We ran DFT-PBEsol on RbCu$_4$Se$_3$ (space group #123) and found that its incompressibility is 46 GPa.

We ran DFT-r2SCAN on Pd2AsTe (space group P-6m2) and found that its incompressibility is 117 GPa.

When CdTi$_2$O$_5$ (space group #63) is calculated with r2SCAN+rVV10, the incompressibility is 178 GPa.

When BaIn$_2$Te$_2$S$_2$ (space group #66) is calculated with DFT-r2SCAN, the incompressibility is 26 GPa.

When TaBSe (space group Cmcm) is calculated with DFT-r2SCAN, the incompressibility is 61 GPa.

We ran DFT-r2SCAN on Ag$_2$ZnSiO$_4$ (space group #7) and found that its incompressibility is 113 GPa.

When Zr2Mn3Ni (space group P63/mmc) is calculated with DFT-r2SCAN, the incompressibility is 108 GPa.

When Ba2PtAl (space group R3m) is calculated with DFT-r2SCAN, the incompressibility is 15 GPa.

We ran DFT-r2SCAN on Mn2GaB2 (space group Cmmm) and found that its incompressibility is 137 GPa.

When Hg2In2S (space group R-3m) is calculated with DFT-r2SCAN, the incompressibility is 36 GPa.

We ran DFT-r2SCAN on Ag$_2$MoO$_4$ (space group #227) and found that its incompressibility is 84 GPa.

When Sc5ZrCo4 (space group P4/mmm) is calculated with DFT-r2SCAN, the incompressibility is 86 GPa.

We ran DFT-r2SCAN on Sc4Ir2Pd (space group R-3m) and found that its incompressibility is 128 GPa.

When TlBS$_2$ (space group #166) is calculated with DFT-r2SCAN, the incompressibility is 22 GPa.

We ran DFT-r2SCAN on Zn2VO4 (space group Imma) and found that its incompressibility is 182 GPa.

When Tb$_3$Sb$_5$O$_{12}$ (space group #217) is calculated with DFT-r2SCAN, the incompressibility is 72 GPa.

We ran DFT-r2SCAN on La2SnAs (space group Cmcm) and found that its incompressibility is 62 GPa.

When Ta$_4$SiC$_2$ (space group #63) is calculated with DFT-r2SCAN, the incompressibility is 265 GPa.

When Sc2RuAl3 (space group P63/mmc) is calculated with r2SCAN+rVV10, the incompressibility is 121 GPa.

We ran DFT-r2SCAN on Nb$_6$GeC$_3$ (space group #11) and found that its incompressibility is 196 GPa.

We ran DFT-r2SCAN on HfZr$_5$Zn$_4$ (space group #99) and found that its incompressibility is 110 GPa.

We ran DFT-r2SCAN on Ti$_2$CH (space group #166) and found that its incompressibility is 171 GPa.

When Cu$_8$Al (space group #139) is calculated with DFT-r2SCAN, the incompressibility is 158 GPa.

We ran DFT-r2SCAN on OsAl2 (space group I4/mmm) and found that its incompressibility is 206 GPa.

When K2PtS2 (space group Immm) is calculated with r2SCAN+rVV10, the incompressibility is 43 GPa.

When Li$_2$HfO$_3$ (space group #65) is calculated with DFT-r2SCAN, the incompressibility is 134 GPa.

We ran DFT-r2SCAN on B19 MoRh and found that its incompressibility is 287 GPa.

We ran DFT-r2SCAN on Cu5ZnP (space group P4/mmm) and found that its incompressibility is 138 GPa.

We ran r2SCAN+rVV10 on Hf$_2$SeS$_5$ (space group #6) and found that its incompressibility is 43 GPa.

We ran DFT-r2SCAN on YZnPO (space group #166) and found that its incompressibility is 108 GPa.

When LaIrSn (space group P-62m) is calculated with DFT-r2SCAN, the incompressibility is 112 GPa.

We ran DFT-r2SCAN on Y$_5$Ni$_2$Sb (space group #140) and found that its incompressibility is 67 GPa.